An O atom (bonded to 1 Ga and 3 Zn; 3.81 Å from the defect) at an O vacancy holding one H (charge +1; as H on metal; the missing O was bonded to 1 Ga and 3 Zn; nearest metals Zn at 1.7 Å, Zn at 2.3 Å, Zn at 2.5 Å, Zn at 2.6 Å and Ga at 3.3 Å) in amorphous Ga-Zn oxide (Ga:Zn = 1:2) was studied in r2SCAN (remark: such values missed their lab check; a learned potential made the glass; includes a lasting rearrangement of the glass), where its C_Q(¹⁷O) equals -2.39 MHz and its ηQ equals 0.15.
An O atom (bonded to 3 In and 1 Zn; 3.51 Å from the defect) (the lower in coupling of 2 such) at an O vacancy holding one H (charge -1; as H on metal; the missing O was bonded to 3 In; nearest metals In at 1.8 Å, In at 2.1 Å, In at 2.7 Å, In at 3.5 Å and In at 3.6 Å) in amorphous In-Zn-O with In:Zn = 2:1 was studied in LAK on r2SCAN geometries (remark: such values missed their lab check; a learned potential made the glass; it may ionize in a larger cell; metals trap two of the electrons, and in HSE06 such forms are almost never as stable as charge +1), where its C_Q(¹⁷O) equals 1.57 MHz.
Within HSE06 on r2SCAN geometries, an O atom (bonded to 2 Ga; to 2 Ga and 1 Zn without the defect; 3.84 Å from the defect) at interstitial H (charge -1; as a hydroxyl; nearest metals Ga at 2.3 Å, Ga at 2.4 Å, Ga at 2.6 Å, Ga at 2.7 Å and Zn at 3.1 Å) in amorphous Ga-Zn oxide (Ga:Zn = 5:1) (remark: such values missed their lab check; a learned potential made the glass; metals trap two of the electrons; the sign means little, as η is near 1) is found to have a C_Q(¹⁷O) of -4.82 MHz.
An O atom (bonded to 2 Ga and 1 Zn; 3.04 Å from the defect) at an O vacancy (charge 0; the missing O was bonded to 1 Ga and 3 Zn; nearest metals Ga at 1.6 Å, Zn at 1.6 Å, Zn at 2.1 Å, Zn at 2.4 Å and Ga at 3.4 Å) in a-In–Ga–Zn–O with cation ratio In:Ga:Zn = 1:3:6 was studied in HSE06 on r2SCAN geometries (remark: such values missed their lab check; a learned potential made the glass), where its C_Q(¹⁷O) equals 5.41 MHz.
Within r2SCAN, an O atom (bonded to 3 In and 1 Zn; 3.05 Å from the defect) at an O vacancy holding two H (charge +2; as one H on metal and a hydroxyl; the missing O was bonded to 1 In and 2 Ga; nearest metals Ga at 1.9 Å, Ga at 2.2 Å, In at 2.8 Å, In at 3.4 Å and In at 3.5 Å) in amorphous In-Ga-Zn oxide (In:Ga:Zn = 3:1:1) (remark: such values missed their lab check; a learned potential made the glass) is found to have a C_Q(¹⁷O) of 3.72 MHz and a ηQ of 0.13.
Within HSE06 on r2SCAN geometries, an O atom (neighbours Ga at 1.89 Å (which has 4 O), Ga at 1.97 Å (4 O), In at 2.20 Å (5 O); 1.97 Å from the defect) at an O vacancy (charge +2; the missing O was bonded to 1 In and 2 Ga; nearest metals Ga at 2.0 Å, In at 2.0 Å, Ga at 3.0 Å, Ga at 3.1 Å and Ga at 3.5 Å) in a-In–Ga–Zn–O with cation ratio In:Ga:Zn = 2:3:1 (remark: such values missed their lab check; a learned potential made the glass; the sign means little, as η is near 1) is found to have a C_Q(¹⁷O) of 6.23 MHz and a ηQ of 0.84.
Within LAK on r2SCAN geometries, an O atom (bonded to 3 Ga at 1.83 to 1.90 Å) in amorphous Ga-Zn oxide (Ga:Zn = 1:1) (defect-free, quenched sample 6) (remark: such values missed their lab check; a learned potential made the glass) is found to have a C_Q(¹⁷O) of 5.24 MHz.
Within r2SCAN with semicore states, an O atom (bonded to 3 In and 1 Ga at 1.85 to 2.26 Å) in amorphous In-Ga oxide (In:Ga = 1:5) (defect-free, quenched sample 3) (remark: such values missed their lab check; a learned potential made the glass) is found to have a C_Q(¹⁷O) of -1.68 MHz.
Within HSE06 on r2SCAN geometries, an O atom (bonded to 3 In and 1 Zn; to 3 In without the defect; 3.10 Å from the defect) at an O vacancy holding one H (charge -1; as H on metal; the missing O was bonded to 4 In; nearest metals In at 2.0 Å, In at 2.2 Å, In at 2.3 Å, In at 2.4 Å and Zn at 3.3 Å) in amorphous In-Zn-O with In:Zn = 5:1 (remark: such values missed their lab check; a learned potential made the glass; it may ionize in a larger cell; metals trap two of the electrons, and in HSE06 such forms are almost never as stable as charge +1) is found to have a C_Q(¹⁷O) of -0.70 MHz.
An O atom (bonded to 3 In and 1 Ga; 2.23 Å from the defect) at an O vacancy (charge +2; the missing O was bonded to 2 In and 2 Ga; nearest metals Ga at 2.2 Å, Ga at 2.3 Å, In at 2.3 Å, In at 2.4 Å and Ga at 3.6 Å) in amorphous In-Ga oxide (In:Ga = 3:1) was studied in LAK on r2SCAN geometries (remark: such values missed their lab check; a learned potential made the glass), where its C_Q(¹⁷O) equals 2.80 MHz.
An O atom (bonded to 1 In and 3 Zn; 3.26 Å from the defect) at an O vacancy (charge 0; the missing O was bonded to 4 Zn; nearest metals Zn at 1.6 Å, Zn at 1.7 Å, Zn at 1.8 Å, Zn at 2.5 Å and In at 3.0 Å) in amorphous In-Zn-O with In:Zn = 1:5 was studied in r2SCAN (remark: such values missed their lab check; a learned potential made the glass; it may ionize in a larger cell; the sign means little, as η is near 1), where its C_Q(¹⁷O) equals -2.19 MHz and its ηQ equals 0.98.
An O atom (bonded to 4 In; 2.78 Å from the defect) at an O vacancy holding one H (charge +1; as H on metal; the missing O was bonded to 4 In; nearest metals In at 2.1 Å, In at 2.3 Å, In at 2.5 Å, In at 2.6 Å and Ga at 3.3 Å) in a-In–Ga–Zn–O with cation ratio In:Ga:Zn = 4:1:1 was studied in LAK on r2SCAN geometries (remark: such values missed their lab check; a learned potential made the glass), where its C_Q(¹⁷O) equals 1.86 MHz.
Within r2SCAN with semicore states, an O atom (bonded to 1 In and 2 Ga at 1.88 to 2.16 Å) in a-In–Ga–Zn–O with cation ratio In:Ga:Zn = 1:1:2 (defect-free, quenched sample 8) (remark: such values missed their lab check; a learned potential made the glass) is found to have a C_Q(¹⁷O) of 6.51 MHz.
An O atom (bonded to 4 Zn; 2.92 Å from the defect) at interstitial H (charge -1; as H on metal; nearest metals Zn at 1.6 Å, Zn at 1.8 Å, Zn at 2.5 Å, In at 2.9 Å and Zn at 3.3 Å) in amorphous In-Zn-O with In:Zn = 1:2 was studied in HSE06 on r2SCAN geometries (remark: such values missed their lab check; a learned potential made the glass; usually not the lowest form at this charge), where its C_Q(¹⁷O) equals -1.64 MHz.
An O atom (bonded to 2 In and 1 Ga; 2.88 Å from the defect) at an O vacancy holding one H (charge +1; as H on metal; the missing O was bonded to 2 In and 1 Ga; nearest metals Ga at 1.8 Å, In at 2.2 Å, In at 2.3 Å, In at 3.6 Å and Ga at 3.7 Å) in a-In–Ga–Zn–O with cation ratio In:Ga:Zn = 3:2:1 was studied in r2SCAN (remark: such values missed their lab check; a learned potential made the glass), where its C_Q(¹⁷O) equals 5.40 MHz and its ηQ equals 0.70.
Within HSE06 on r2SCAN geometries, an O atom (bonded to 1 In and 3 Zn; 3.30 Å from the defect) at interstitial H (charge -1; as a hydroxyl; nearest metals Zn at 2.5 Å, In at 2.5 Å, Zn at 2.5 Å, In at 2.6 Å and Zn at 2.6 Å) in InGaZnO₄ (amorphous, quench rate = 3 K/ps) (remark: such values missed their lab check; a learned potential made the glass; it may ionize in a larger cell; metals trap two of the electrons, and in HSE06 such forms are almost never as stable as charge +1; includes a lasting rearrangement of the glass) is found to have a C_Q(¹⁷O) of 4.38 MHz.
An O atom (bonded to 2 In and 2 Ga at 1.89 to 2.22 Å) in amorphous In-Ga oxide (In:Ga = 1:1) (defect-free, quenched sample 7) was studied in LAK on r2SCAN geometries (remark: such values missed their lab check; a learned potential made the glass), where its C_Q(¹⁷O) equals -1.67 MHz.
An O atom (bonded to 2 In and 1 Zn; 3.43 Å from the defect) at an O vacancy holding two H (charge 0; as two H on metals; the missing O was bonded to 1 In, 1 Ga and 2 Zn; nearest metals Ga at 1.6 Å, Zn at 1.9 Å, In at 2.5 Å, Zn at 2.7 Å and Zn at 3.4 Å) in a-In–Ga–Zn–O with cation ratio In:Ga:Zn = 4:2:3 was studied in r2SCAN (remark: such values missed their lab check; a learned potential made the glass), where its C_Q(¹⁷O) equals 5.36 MHz and its ηQ equals 0.76.
An O atom (bonded to 2 In and 1 Ga; to 3 In and 1 Ga without the defect; 2.79 Å from the defect) at an O vacancy (charge +2; the missing O was bonded to 2 In and 1 Ga; nearest metals In at 2.1 Å, Ga at 2.2 Å, In at 2.5 Å, In at 2.9 Å and In at 3.1 Å) in amorphous In-Ga oxide (In:Ga = 1:2) was studied in r2SCAN (remark: such values missed their lab check; a learned potential made the glass; includes a lasting rearrangement of the glass), where its C_Q(¹⁷O) equals 3.86 MHz and its ηQ equals 0.07.
An O atom (bonded to 3 Ga; 3.57 Å from the defect) at interstitial H (charge -1; as a hydroxyl; nearest metals Ga at 2.4 Å, Ga at 2.5 Å, Ga at 2.8 Å, Ga at 3.0 Å and Ga at 3.0 Å) in amorphous Ga₂O₃ was studied in LAK on r2SCAN geometries (remark: such values missed their lab check; a learned potential made the glass; metals trap two of the electrons; includes a lasting rearrangement of the glass; the sign means little, as η is near 1), where its C_Q(¹⁷O) equals -4.32 MHz.
Within r2SCAN, an O atom (bonded to 1 In, 1 Ga and 1 Zn; 3.38 Å from the defect) at an O vacancy with one H 2.6 Å away (charge -1; as H on metal; the missing O was bonded to 1 In and 2 Ga; the metals nearest to the vacant site are Ga at 1.4 Å, In at 1.9 Å, Ga at 2.1 Å, Zn at 3.1 Å and Ga at 3.4 Å) in a-In–Ga–Zn–O with cation ratio In:Ga:Zn = 1:4:1 (remark: such values missed their lab check; a learned potential made the glass; metals trap two of the electrons, and in HSE06 such forms are almost never as stable as charge +1; the sign means little, as η is near 1) is found to have a C_Q(¹⁷O) of 5.30 MHz and a ηQ of 0.90.
An O atom (bonded to 1 In and 3 Zn; 2.53 Å from the defect) at an O vacancy holding one H (charge -1; as H on metal; the missing O was bonded to 2 In and 2 Zn; nearest metals Zn at 1.5 Å, In at 1.7 Å, Zn at 2.1 Å, In at 2.5 Å and In at 3.5 Å) in amorphous In-Ga-Zn oxide (In:Ga:Zn = 2:1:3) was studied in r2SCAN (remark: such values missed their lab check; a learned potential made the glass; it may ionize in a larger cell; metals trap two of the electrons, and in HSE06 such forms are almost never as stable as charge +1), where its C_Q(¹⁷O) equals -0.99 MHz and its ηQ equals 0.81.
Within r2SCAN, an O atom (bonded to 1 Ga and 3 Zn; to 1 Ga and 2 Zn without the defect; 2.77 Å from the defect) at an O vacancy with one H 4.1 Å away (charge -1; as H on metal; the missing O was bonded to 2 Ga and 1 Zn; the metals nearest to the vacant site are Zn at 1.3 Å, Ga at 1.4 Å, Ga at 2.5 Å, Ga at 3.3 Å and Ga at 3.7 Å) in amorphous Ga-Zn oxide (Ga:Zn = 2:1) (remark: such values missed their lab check; a learned potential made the glass; metals trap two of the electrons; includes a lasting rearrangement of the glass) is found to have a C_Q(¹⁷O) of 4.01 MHz and a ηQ of 0.62.
Within LAK on r2SCAN geometries, an O atom (bonded to 4 Zn; 3.41 Å from the defect) at an O vacancy (charge 0; the missing O was bonded to 1 In and 3 Zn; nearest metals Zn at 1.6 Å, Zn at 1.8 Å, Zn at 1.8 Å, In at 2.6 Å and Zn at 3.1 Å) in amorphous In-Zn-O with In:Zn = 1:3 (remark: such values missed their lab check; a learned potential made the glass) is found to have a C_Q(¹⁷O) of -2.06 MHz.
Within LAK on r2SCAN geometries, an O atom (bonded to 2 In and 2 Ga; to 1 In and 2 Ga without the defect; 3.43 Å from the defect) at an O vacancy (charge +2; the missing O was bonded to 3 Ga and 1 Zn; nearest metals Ga at 2.1 Å, Ga at 2.3 Å, Ga at 2.3 Å, Zn at 2.4 Å and Ga at 3.0 Å) in a-In–Ga–Zn–O with cation ratio In:Ga:Zn = 1:3:2 (remark: such values missed their lab check; a learned potential made the glass) is found to have a C_Q(¹⁷O) of 3.67 MHz.
Within HSE06 on r2SCAN geometries, an O atom (bonded to 4 In; 2.49 Å from the defect) at interstitial H (charge +1; as a hydroxyl; nearest metals In at 2.6 Å, In at 2.6 Å, Zn at 2.7 Å, Zn at 2.7 Å and In at 3.0 Å) in a-In–Ga–Zn–O with cation ratio In:Ga:Zn = 5:1:6 (remark: such values missed their lab check; a learned potential made the glass) is found to have a C_Q(¹⁷O) of -1.61 MHz.
An O atom (bonded to 1 Ga and 3 Zn; 3.11 Å from the defect) at an O vacancy (charge +2; the missing O was bonded to 1 Ga and 3 Zn; nearest metals Zn at 2.3 Å, Zn at 2.4 Å, Zn at 2.5 Å, Ga at 3.1 Å and Zn at 3.4 Å) in amorphous Ga-Zn-O with Ga:Zn = 1:5 was studied in LAK on r2SCAN geometries (remark: such values missed their lab check; a learned potential made the glass; includes a lasting rearrangement of the glass), where its C_Q(¹⁷O) equals 2.08 MHz.
Within HSE06 on r2SCAN geometries, an O atom (bonded to 3 In and 1 Zn; 3.33 Å from the defect) at an O vacancy holding two H (charge +2; as one H on metal and a hydroxyl; the missing O was bonded to 3 In and 1 Ga; nearest metals Ga at 1.8 Å, In at 2.2 Å, In at 2.5 Å, In at 2.8 Å and In at 3.6 Å) in a-In–Ga–Zn–O with cation ratio In:Ga:Zn = 10:1:1 (remark: such values missed their lab check; a learned potential made the glass; includes a lasting rearrangement of the glass) is found to have a C_Q(¹⁷O) of 1.93 MHz.
An O atom (bonded to 1 In, 1 Ga and 1 Zn; 2.11 Å from the defect) at interstitial H (charge +1; as a hydroxyl; nearest metals Zn at 2.4 Å, Zn at 2.5 Å, Zn at 2.7 Å, Zn at 2.8 Å and Ga at 3.1 Å) in a-In–Ga–Zn–O with cation ratio In:Ga:Zn = 3:1:2 was studied in r2SCAN (remark: such values missed their lab check; a learned potential made the glass), where its C_Q(¹⁷O) equals 4.39 MHz and its ηQ equals 0.43.
An O atom (bonded to 3 In and 1 Zn; 2.92 Å from the defect) at an O vacancy holding one H (charge +1; as H on metal; the missing O was bonded to 2 In and 2 Zn; nearest metals Zn at 1.9 Å, In at 2.1 Å, In at 2.2 Å, Zn at 2.3 Å and Zn at 3.0 Å) in amorphous In-Zn-O with In:Zn = 1:1 was studied in r2SCAN (remark: such values missed their lab check; a learned potential made the glass), where its C_Q(¹⁷O) equals -1.86 MHz and its ηQ equals 0.42.
An O atom (bonded to 3 In and 1 Ga; 2.64 Å from the defect) at an O vacancy (charge 0; the missing O was bonded to 1 In, 2 Ga and 1 Zn; nearest metals Ga at 1.6 Å, Ga at 1.6 Å, In at 2.2 Å, Zn at 2.4 Å and In at 3.7 Å) in a-In–Ga–Zn–O with cation ratio In:Ga:Zn = 2:1:1 was studied in LAK on r2SCAN geometries (remark: such values missed their lab check; a learned potential made the glass), where its C_Q(¹⁷O) equals -2.03 MHz.
Within HSE06 on r2SCAN geometries, an O atom (bonded to 1 In and 2 Ga; 1.61 Å from the defect) at interstitial H (charge +1; as a hydroxyl; nearest metals Ga at 2.4 Å, Ga at 2.5 Å, In at 2.6 Å, Ga at 2.7 Å and In at 3.0 Å) in a-In–Ga–Zn–O with cation ratio In:Ga:Zn = 1:2:1 (remark: such values missed their lab check; a learned potential made the glass) is found to have a C_Q(¹⁷O) of 3.79 MHz.